DFT results

amorphous InGaZnO4 (cooled at 3 K/ps), O atom (bonded to 1 Ga and 2 Zn; 2.77 Å from the defect) at an O vacancy holding two H (charge 0; as two H on metals; the missing O was bonded to 3 In and 1 Zn; nearest metals Zn at 1.9 Å, In at 2.2 Å, In at 2.2 Å, In at 2.3 Å and Ga at 3.1 Å) by DFT (r2SCAN) (remark: such values missed their lab check; a learned potential made the glass) -> ¹⁷O quadrupole coupling constant (C_Q) 4.78 MHz, EFG tensor asymmetry 0.59